the aqueous cleavage of the Si-Si bond of SiHF-Si on an edge of a ten-atom cage cut from silicon and capped with H, as on a (100) face (a cluster model of silicon) by HF2⁻ with NH4⁺, 3 further explicit waters, etchant at 1 mol/L, its parts already together, associative path by ωB97M-V/SMD//B3LYP-D4 (remark: this method missed its lab check) => Gibbs energy of the reactant complex relative to the separated reactants (25 °C) 21.6 kJ/mol, Gibbs energy of the first transition state relative to the separated reactants (Si-F forms and H transfer, 25 °C) 25.5 kJ/mol, Gibbs energy of the first intermediate relative to the separated reactants (adduct, 25 °C) 12.4 kJ/mol, Gibbs energy of the second intermediate relative to the separated reactants (with the bond broken and a new group on the center, 25 °C) 53.7 kJ/mol, Gibbs energy of the third transition state relative to the separated reactants (Si-O forms and H transfer, 25 °C) 59.2 kJ/mol, Gibbs energy of the product complex relative to the separated reactants (25 °C) -93.6 kJ/mol
α-quartz SiO$_2$(10$\bar{1}$0) with a vicinal silanol density of 7.6 nm⁻², etch step (*O)3Si(OH) + H2O(g) → (*O)2Si(OH)2 + *OH (H2O breaking the Si-O back bond), 1.31 nm² supercell by r2SCAN+rVV10 (remark: charges from the smooth valence density) => total Bader charge of the atoms that came from the gas (at the transition state) -0.07 e, total Bader charge of the atoms that came from the gas (with the products adsorbed) -0.11 e
hydrolysis of the Ti-O bond of Ti(OSiH$_3$)$_2$(OH)-OSiH$_3$ under acidic conditions with H$_3$O⁺ in aqueous solution (cluster model of a silicate of Ti), 3 additional explicit water molecules, 1 M etchant, hydrolysis by ωB97M-V/SMD//B3LYP-D4 (remark: this method missed its lab check; the change with temperature is unreliable; the metal has fewer neighbors than in many solids, so may react far more easily than its film; the metal may hold too few waters; ωB97M-V's barriers on metals are below measured ones; forms with a further bridge, which can be much lower, were left out) => Gibbs energy barrier at 80 °C (largest rise from the reactants or any minimum reached first) 63.6 kJ/mol, log10 of the Eyring rate per bond in s⁻¹ (80 °C, 1 mol/L of etchant) 3.5, Gibbs energy barrier at 160 °C (largest rise from the reactants or any minimum reached first) 82.1 kJ/mol, log10 of the Eyring rate per bond in s⁻¹ (160 °C, 1 mol/L of etchant) 3.1
bare monoclinic ZrO2(-111), C atom (bonded to 3 H and N; one of 3 alike) of intact adsorbed NMe3, coverage 0.75 per nm² by r2SCAN+rVV10 => shortest bond length C-H 1.09 Å, longest bond length C-H 1.10 Å, bond length C-N 1.47 Å, height above the adsorbate-free surface's top heavy atom 1.8 Å
reaction Ta((CH3)3CN)(N(CH3)2)2* → Ta((CH3)3CN)(N(CH3)2)* + N(CH3)2* on N-terminated ε-TaN(10-11) by RPBE//rev-vdW-DF2 (remark: this method puts whole depositions too far uphill) => reaction energy (each species adsorbed separately) -0.22 eV
GaN, native nitrogen interstitial adjacent to gallium-site iron (N$_{i}$–Fe$_{Ga}$), charge -1, spin 3/2, about Cs symmetry, nucleus: N with 3 Ga at 1.91 Å and 1 Fe at 2.10 Å, 2.1 Å from the atom with the most spin by hybrid DFT (HSE06) => principal ¹⁴N hyperfine value (smallest in size) 5.08 MHz, principal ¹⁴N hyperfine value (middle in size) 5.50 MHz, principal ¹⁴N hyperfine value (largest in size) 7.81 MHz, core-polarization part of the isotropic ¹⁴N hyperfine coupling -0.75 MHz
single-layer PtS$_2$ stacked on polar single-layer Ga$_2$Te$_3$ with the α-In$_2$Se$_3$ structure, 2×2 overlayer on a (√3×√3)R30° polar substrate strained to fit, tetrahedral side up, substrate P↑ (toward PtS$_2$) by rev-vdW-DF2 (remark: not checked against measurements; rough, as the gap is nearly or fully closed) => electrostatic potential step (vacuum above minus below) 0.351 V
reaction Ti(N(CH3)2)2Cl2* → Ti(N(CH3)2)Cl2* + N(CH3)2* on Al-terminated Al3Ti(110) precovered with 2.9 CH3CH(CH2)CH3 per nm², 1.4 nm² surface supercell by r2SCAN+rVV10//rev-vdW-DF2 (remark: the same calculation in rev-vdW-DF2 missed its lab check on clean surfaces' barriers; the layer rearranges into a higher form than its reference, and a lower one may exist; the search may have missed a lower arrangement of the layer) => activation barrier from the adsorbed reactant 0.77 eV, energy of the transition state relative to the gas-phase reactant -0.57 eV, energy of the transition state less that on the clean surface, both relative to the gas 1.03 eV